crystal  space group  theory  result
Zn(VO)$_2$(PO$_4$)$_2$  Fdd2, No. 43  r2SCAN+U  electron occupation of the 2p subshell per oxygen atom 5.0; centroid of the occupied O 2p PDOS (E$_{VBM}$ = 0) -3.87 eV
Sc3MgHf2  P4/mmm  DFT (r2SCAN)  mean Bader charge on scandium atoms 1.08 e; mean Bader charge on magnesium atoms -0.51 e; mean Bader charge on hafnium atoms -1.37 e
Ag$_2$AsCl$_5$  P1, No. 1  r2SCAN+rVV10 shifted to the HSE06 gap  absorption threshold for vertical transitions at α = 1 μm⁻¹ 3.63 eV; theoretical offset of the absorption onset above the band gap 0.61 eV; absorption threshold for vertical transitions at α = 10 μm⁻¹ 4.04 eV; direct optical absorption coefficient α at λ = 589 nm 0.00 per μm; ideal solar conversion efficiency of a 0.5 micron thick PV cell without phonon-assisted absorption 1.3 %
C7H9CuMo3N5O10  P21/m  r2SCAN+rVV10 shifted to the HSE06 gap  n$_∞$ 1.96; clamped-ion dielectric permittivity ε(∞) 3.84; n at 589 nm 2.02; long-wavelength birefringence 0.115; birefringence value (Δn) at λ = 589 nm 0.123; Abbe coefficient 20
Ca$_2$La$_3$Bi$_3$  P6$_3$/mcm, No. 193  r2SCAN+rVV10  electron occupation of the 6p subshell per bismuth atom 4.0; band center ε_6p − E$_F$ of occupied Bi states -2.77 eV
Sr2ZnAl3  Pmm2  DFT (r2SCAN)  bare plasma frequency ω$_{pl}$ 4.45 eV; Fermi-surface rms average of v$_F$ 6.65 ×10⁵ m/s; product of resistivity and mean free path 17.5 ×10⁻¹⁶ Ω m²; lowest Drude plasma frequency 3.01 eV; ω$_p$,max 6.34 eV; product of resistivity and electron mean free path along the most favourable axis 9.17 ×10⁻¹⁶ Ω m²
Pr5Ni6In11  Cmmm  DFT (r2SCAN)  formation energy per atom -0.49 eV atom⁻¹
SrCu(SeO3)2  C2/c  DFT (r2SCAN)  elastic constant C$_{11}$ 59.8 GPa; elastic constant C$_{12}$ 29.7 GPa; elastic constant C$_{13}$ 39.4 GPa; elastic constant C$_{22}$ 106 GPa; elastic constant C$_{23}$ 48.7 GPa; elastic constant C$_{33}$ 98.6 GPa